First-principles data

rev-vdW-DF2//r2SCAN+rVV10 gives the reaction O(surface) + 2 HF(g) → 2 F(surface) + H2O(g) on rearranged form of fluorinated rutile TiO2(110), with terminal F and bridging F, after replacing 3.5 O per nm² by 2 F each (1.15 nm² supercell) (remark: not checked against measurements; a rebuilt layer, which a real surface needn't reach; sensitive to the slab's thickness) a mean reaction energy (from zero up to this coverage) of -0.79 eV and a mean reaction energy (from 2.6 per nm² up to this coverage) of -0.64 eV. r2SCAN+rVV10 predicts that the reaction NH2(surface) + HF(g) → F(surface) + NH3(g) on (0001)-oriented AlN with NH2 (θ = 0.75) and NH3 (θ = 0.25) on separate top Al atoms, after F-for-NH2 substitution at an areal density of 6.0 × 10¹⁴ cm⁻² (1.00 nm² supercell) (remark: not checked against measurements; the polar slab has an unscreened field) has a mean reaction energy (from zero up to this coverage) of -1.54 eV and a mean reaction energy (from 3.0 per nm² up to this coverage) of -1.44 eV. rev-vdW-DF2//r2SCAN+rVV10 predicts that the reaction 1/2 S2(g) → S(surface) on S-covered RuAl(110) at a coverage of 1.0 S atoms/nm², starting from the clean surface (1.00 nm² supercell) (remark: r2SCAN+rVV10 missed its lab check; r2SCAN+rVV10's magnetism here may be an artefact) has a mean reaction energy (from zero up to this coverage) of -2.89 eV. RPBE//r2SCAN+rVV10 predicts that the reaction HF(g) → HF(surface, split or whole) on restructured amorphous Si3N4 surface bearing NH2 and NH following uptake of 1.7 HF per nm² (1.16 nm² supercell) (remark: not checked against measurements; a rebuilt layer, which a real surface needn't reach; its edge-sharing tetrahedra may be unusually reactive; one patch of a glass that a learned potential made) has a mean reaction energy (from zero up to this coverage) of -2.31 eV and a mean reaction energy (from 0.9 per nm² up to this coverage) of -2.24 eV. (RPA+rSE)@PBEsol//r2SCAN+rVV10 predicts that the reaction HCl(g) → HCl(surface, split or whole) on HCl-covered GaN(10-10) (2.0 HCl/nm², initially bare) (0.99 nm² supercell) (remark: not checked against measurements) has a mean reaction energy (from zero up to this coverage) of -3.14 eV. RPBE//r2SCAN+rVV10 predicts that the reaction OH(surface) + 1/2 F2(g) → F(surface) + 1/2 O2(g) + 1/2 H2(g) on hydroxylated monoclinic HfO2(001), with 7.6 bridging OH per nm², after replacing 0.9 OH per nm² by F (1.05 nm² cell) (remark: not checked against measurements) has a mean reaction energy (from zero up to this coverage) of -0.91 eV. HSE06//r2SCAN+rVV10 predicts that the reaction OH(surface) + HBr(g) → Br(surface) + H2O(g) on hydroxylated α-Al2O3(0001) (15.3 nm⁻² bridging OH) with 5.1 nm⁻² of the OH exchanged for Br (1.37 nm² supercell) (remark: not checked against measurements; a rebuilt layer, which a real surface needn't reach) has a mean reaction energy (from zero up to this coverage) of 0.35 eV and a mean reaction energy (from 0.7 per nm² up to this coverage) of 0.36 eV. rev-vdW-DF2//r2SCAN+rVV10 predicts that the reaction 1/2 H2(g) → H(surface) on initially clean Ir(100) after adsorption of 13.6 H atoms per nm² (1.18 nm² supercell) (remark: r2SCAN+rVV10 missed its lab check) has a mean reaction energy (from zero up to this coverage) of -0.67 eV and a mean reaction energy (from 10.2 per nm² up to this coverage) of -0.69 eV. rev-vdW-DF2//r2SCAN+rVV10 gives the reaction H(surface) + 1/2 I2(g) → I(surface) + 1/2 H2(g) on (2×1)-reconstructed Si(100) with one H on every dimer atom after H→I exchange of 0.8 per nm² (1.18 nm² supercell) (remark: r2SCAN+rVV10 missed its lab check on metals) a mean reaction energy (from zero up to this coverage) of -0.96 eV. r2SCAN+rVV10 predicts that the reaction HBr(g) → HBr(surface, split or whole) on initially bare Ge(100), with buckled dimers (p(2×2)), after adsorbing 4.7 HBr per nm² (1.28 nm² cell) (remark: this method missed its lab check on metals; a rebuilt layer, which a real surface needn't reach) has a mean reaction energy (from zero up to this coverage) of -1.67 eV and a mean reaction energy (from 3.1 per nm² up to this coverage) of -0.63 eV. r2SCAN+rVV10 predicts that the reaction HF(g) → HF(surface, split or whole) on amorphous InGaZnO4 with 7.7 HF nm⁻² adsorbed on the clean surface (1.16 nm² supercell) (remark: not checked against measurements; a rebuilt layer, which a real surface needn't reach; one patch of a glass that a learned potential made) has a mean reaction energy (from zero up to this coverage) of -1.71 eV and a mean reaction energy (from 6.0 per nm² up to this coverage) of -1.44 eV. HSE06//r2SCAN+rVV10 gives the reaction OH(surface) + 1/2 F2(g) → F(surface) + 1/2 O2(g) + 1/2 H2(g) on hydroxylated bixbyite In2O3(111) (3.4 bridging OH nm⁻²) after exchange of 3.4 OH nm⁻² for F (1.78 nm² supercell) (remark: not checked against measurements) a mean reaction energy (from zero up to this coverage) of -0.62 eV.